First-principles data

Task: estimate the DFT-PBEsol result for the band of the twist of SiH2 bonded to Cl and Ge (one mode per cell) at the reacting site after the step SiH2Cl2(g) → SiH2Cl* + Cl* (at the two atoms of one dimer (bare Si and bare Ge)) on otherwise H-covered Si(001)-2×1 (2.4 nm² cell) (remark: not checked against measurements; the product may have lower forms).
Answer: IR band intensity per simulation cell (electric field along the surface normal) 0.0 km/mol